Calculated properties

| formula | symmetry | case | functional | minimum distance between the two tin atoms [Å] |
|---|---|---|---|---|
| Sr9Al8SnSi18 (strontium aluminum tin silicide) | C2/m | large pair separation | r²SCAN | 5.236 |